DFT results

Formula; Symmetry; Theory; Result; experiment
Bi₂Si₂O₇; P3̄, trigonal; PBE; "D_calc 4.17 g/cm³; atomization energy per atom 5.17 eV atom⁻¹"; -
Pd₂CuGa₆; P3̄m1, trigonal; r2SCAN; "D_calc 7.64 g/cm³; energy relative to competing phases 9 meV per atom; atomization energy per atom 3.57 eV atom⁻¹; total density of states (TDOS) at EF 0.31 per eV per atom"; -
MnFe₃B; Cmcm, orthorhombic; r2SCAN; "D_calc 7.45 g/cm³; energy relative to competing phases 33 meV per atom; atomization energy per atom 4.84 eV atom⁻¹; total density of states (TDOS) at EF 0.59 per eV per atom"; -
BaAl₂Te₄; I422, tetragonal; r2SCAN; "D_calc 4.61 g/cm³; energy relative to competing phases 9 meV per atom; atomization energy per atom 3.69 eV atom⁻¹"; -
La₂CrVO₆; C2/m, monoclinic; r2SCAN+U; "D_calc 6.62 g/cm³; energy relative to competing phases 4 meV per atom"; -
Ba₂Pb; Pnma, orthorhombic; PBE; "D_calc 5.81 g/cm³; energy relative to competing phases -66 meV per atom; atomization energy per atom 2.79 eV atom⁻¹; total density of states (TDOS) at EF 0.02 per eV per atom"; -
B2 PdBe; Pm3̄m, cubic; r2SCAN; "D_calc 8.62 g/cm³; atomization energy per atom 4.53 eV atom⁻¹; total density of states (TDOS) at EF 0.46 per eV per atom"; density 8.54 g/cm³ (X-ray density)
SrZnB₄; Cmmm, orthorhombic; r2SCAN+rVV10; "D_calc 4.84 g/cm³; energy relative to competing phases 430 meV per atom; atomization energy per atom 4.84 eV atom⁻¹; total density of states (TDOS) at EF 0.19 per eV per atom"; -
K₆Cu₆AlF₂₁; R3̄, rhombohedral; r2SCAN; "D_calc 3.89 g/cm³; energy relative to competing phases 14 meV per atom; atomization energy per atom 4.04 eV atom⁻¹"; -
Pd3Sn7Sb2; P3m1; PBE; "D_calc 7.64 g/cm³; energy relative to competing phases 23 meV per atom; atomization energy per atom 3.49 eV atom⁻¹; total density of states (TDOS) at EF 0.45 per eV per atom"; -
MnFeBe4; F-43m; r2SCAN; "D_calc 4.66 g/cm³; energy relative to competing phases 21 meV per atom; atomization energy per atom 4.06 eV atom⁻¹; total density of states (TDOS) at EF 0.33 per eV per atom"; -
Cs₃Ru₄P₅; C2/m, monoclinic; r2SCAN; "D_calc 5.39 g/cm³; energy relative to competing phases 35 meV per atom; atomization energy per atom 4.36 eV atom⁻¹; total density of states (TDOS) at EF 0.29 per eV per atom"; -
post-perovskite Mn2O3; Cmcm; r2SCAN+U+rVV10; "D_calc 5.57 g/cm³; energy relative to competing phases 82 meV per atom"; Mn2O3 (bixbyite, Tl2O3 type, Ia-3): density 5.032 g/cm³ (298 K, X-ray density)
antiperovskite Ti₃InC; -; PBE; "D_calc 5.87 g/cm³; energy relative to competing phases -10 meV per atom; atomization energy per atom 5.76 eV atom⁻¹; total density of states (TDOS) at EF 0.70 per eV per atom"; -
AgCuCl2; R3m; r2SCAN+rVV10; "D_calc 4.89 g/cm³; atomization energy per atom 3.09 eV atom⁻¹"; -
CaLu₂Se₄; Fd3̄m, cubic; r2SCAN+rVV10; "D_calc 5.77 g/cm³; energy relative to competing phases 76 meV per atom; atomization energy per atom 5.26 eV atom⁻¹"; CaLu2Se4 (rhombohedral): density 6.1 g/cm³ (X-ray)